DFT results

Task: estimate the PBE+D3(BJ) result for As substituting for Se in MoSeTe (space group P-6m2) (1 in 8).
Answer: a 3.396 Å, lattice parameter c 12.94 Å, average distance from the impurity site to the 3 nearest atoms 2.550 Å and relative change in mean atomic volume -1.355 %